Calculations on lithium tetraselenophosphate (Li3PSe4) (Pmn21) with PET-OMat-S (machine-learned potential) yield an arithmetic mean of the Voigt and Reuss shear moduli of 10.79 GPa, an E_Hill of 28.35 GPa, a Poisson's ratio (Hill) of 0.314, a polycrystalline longitudinal sound velocity of 3.510 km s⁻¹, an isotropic aggregate VS of 1.829 km s⁻¹ and an elastic Debye temperature θD of 212.2 K.
Calculations on the (110) Heusler HfPd2Al surface (Fm-3m) (9.0 Å thick) with AM05 yield a density of states within about 0.2 eV of the Fermi energy of 0.572 states/eV per atom.
With DD-r²SCANH, we obtain for a neutral vacant Mg site (Va_Mg) in Al2 Mg1 Se4 (I-4) (35 atoms per supercell) a calculated maximum gap around the Fermi energy of 3.068 eV, a calculated electronic gap between occupied and empty levels of 0.000 eV, a total spin magnetic moment of the cell of 2 μB and a largest on-site spin moment of 0.269 μB.
With PBEsol, we obtain for SnGeSi7C3 (Cm) a calculated E_gap of 0.00 eV.
With r2SCAN, we obtain for a neutral vacant Ba site (Va_Ba) (next to 3 Ag) in Ag3 Au1 Ba8 (R-3m) (24-atom simulation cell, with respect to the elemental phases) an energy of formation of 1.37 eV.
With HSE06, we obtain for PdGa3Sn (P21/m) (remark: doubtful: it includes the strain energy of another functional's geometry) a ΔEf of -0.28 eV/atom.
With LDA, we obtain for the (110) surface of Ba3Cu2Si4 (C2/m) (7.7 Å film) a workfunction of 2.90 eV.
With PBEsol, we obtain for a (100) slab of As1 Ti1 Zr1 (~8 Å thick, outermost Ti replaced by Sc) a nearest-neighbor distance averaged over all atoms of 2.701 angstrom, a thickness between the outermost atoms of 6.345 angstrom and a minimum distance d_min from a substitution site to any atom in the rest of the slab of 2.719 angstrom.
With HSE06, we obtain for CaPt3Si (I4mm) a density of states within about 0.2 eV of the Fermi energy of 0.185 states/eV per atom.
Calculations on Mn3CdGe2 (P6/mmm) with HSE06 yield a net magnetic moment μ of 1.86 μ_B/atom.
Calculations on the (100) surface of ZnAl (P4/nmm) (9.8 Å film) with HISS (remark: doubtful) yield a density of states within about 0.2 eV of the Fermi energy of 0.251 states/eV per atom.
With r²SCAN+SOC, we obtain for a W atom occupying a Hf lattice site (W_Hf) in Ga2 Hf1 Ti1 (P4/mmm) (1 in every 8 substituted) a density of states within about 0.4 eV of the Fermi energy of 0.571 states/eV per atom.
Calculations on Ge3 Ir1 Sr1 (I4mm) with HSE06 yield a density of states within about 0.4 eV of the Fermi energy of 0.300 states/eV per atom.
With r2SCAN, we obtain for the (110) surface of HfPdZn2 (F-43m) (4.4 Å film) a nearest-neighbor distance averaged over all atoms of 2.717 angstrom, a z_max − z_min of the slab's atomic positions of 3.263 angstrom and a shortest interatomic distance of 2.650 angstrom.
Calculations on a neutral Pt-on-Si antisite (Pt_Si) (site 1 of 3) in Ca2 Pd3 Pt1 Si4 (P-4m2) (40-atom simulation cell, with respect to the elemental phases) with PBEsol yield an energy of formation of 0.42 eV.
Calculations on Ag1 Ga1 Hg2 S1 Se3 (Cm) with PBEsol yield an arithmetic mean of the Voigt and Reuss shear moduli of 16.61 GPa, an E_Hill of 45.36 GPa, a highest Gamma-point phonon wavenumber of the calculated cell of 309.6 1/cm, a mixing energy relative to AgHg2GaSe4 and AgHg2GaS4 in the I-42m structure of 2.236 meV atom⁻¹, a Poisson's ratio (Hill) of 0.366 and a polycrystalline longitudinal sound velocity of 3.383 km s⁻¹.
With mBEEF, we obtain for a (10-10) slab of strontium phosphide (Sr3P2) (P-3m1) (17.6 Å thick) (remark: doubtful: it includes the strain energy of another functional's geometry) a surface energy per unit area of 1.08 J/m².
With LDA, we obtain for Co2Al3 (R-3m) a net magnetic moment μ of 0.25 μ_B/atom.
Calculations on the (11-20) La2 Mg1 Mn1 O6 surface (R-3) (8.2 Å thick) with HSE06 (remark: doubtful: the result may have an error that comes from the set-up or the analysis) yield a largest on-site spin moment of 2.673 μB.
With HSE06, we obtain for Ag3Bi3ZrS8 (R-3m) a mean atomic volume of 23.3 Å3/atom.
Calculations on Fe4PtPd (F-43m) with EAM (force field) yield a bulk elastic modulus of 216 GPa.
With BEEF-vdW, we obtain for a neutral vacant Pt site (Va_Pt) (site 1 of 5) in Pt5 Se7 Te3 (P3m1) (45 atoms per supercell) a density of states within about 0.4 eV of the Fermi energy of 0.323 states/eV per atom.
With MACE-MPA-0+D3(BJ) (machine-learned potential), we obtain for Bi3 O4 S8 Sb5 (Imm2) a ΔEf of -0.80 eV/atom.
Calculations on NiAu (P4/nmm) with LDA yield a net magnetic moment μ of 0.20 μ_B/atom.
With MVS, we obtain for the (110) Ba5 Ca1 surface (Amm2) (9.1 Å thick) a density of states within about 0.2 eV of the Fermi energy of 1.483 states/eV per atom.
Calculations on a Fe atom occupying a Ca lattice site (Fe_Ca) (site 1 of 2) in calcium orthovanadate (Ca3V2O8) (C2/m) (1 in every 12 substituted) with r²SCAN+rVV10 yield a total spin magnetic moment of the cell of 4 μB and a largest on-site spin moment of 3.591 μB.
With SevenNet-l3i5 (machine-learned potential), we obtain for neutral interstitial H (H_i) in O12 Ru1 Y6 (R-3) (38-atom simulation cell, with respect to the elemental phases) an energy of formation of -1.33 eV.
Calculations on the (10-11) Al4 Pt2 Rh1 surface (R-3m) (10.8 Å thick) with r²SCAN+SOC yield a workfunction of 4.05 eV.
With r2SCAN, we obtain for C1 N1 Ta2 (P-3m1) a unit-cell parameter a of 3.012 angstrom and a c lattice constant of 11.47 angstrom.
With r2SCAN, we obtain for a (100) slab of N1 O1 Sb1 Th2 (~10 Å thick, outermost Th replaced by Hf) a workfunction of 3.63 eV.
Calculations on the (100) surface of LiO3 (Imm2) (8.2 Å film) with MS1 yield a density of states within about 0.2 eV of the Fermi energy of 0.409 states/eV per atom.
Calculations on a sheet of NiCl2 (P63mc) (2 layers) with GW (G₀W₀@r²SCAN) yield a calculated E_gap of 5.24 eV. When bulk NiCl2 (phase not stated) is measured, the band gap is 4.7 eV (charge-transfer gap).